InCo₇ in Fm-3m, at a pressure of 2.5 GPa by r2SCAN → net magnetization 1.46 Bohr magnetons per atom
Cd₁₂YGd₃ in P-6m2 by PET-OMat-S (machine-learned potential) → volume per atom 24.4 Å³/atom